Crystal	Symmetry	Functional	Calculated band gap Eg [eV]
tetragonal LuOBiS2	P4/nmm, #129	HSE06+D3(BJ)	1.25